DFT results

Q: What does DFT-r2SCAN give for an ordered alloy with Ti on 1 of 16 Si sites in Si (space group Fd-3m) (neutral Si15Ti cell of symmetry F-43m, in shear on (111) along [11-2], other stresses relaxed) (remark: the structure may change to another form before the highest stress)?
A: The true shear stress (at 21% shear strain) is 6.17 GPa, the true shear stress (at 21.4% shear strain) is 6.10 GPa, the true shear stress (at 21.8% shear strain) is 6.11 GPa, the true shear stress (at 22.5% shear strain) is 6.19 GPa, the true shear stress (at 23.5% shear strain) is 6.20 GPa and the true shear stress (at 24.5% shear strain) is 6.21 GPa.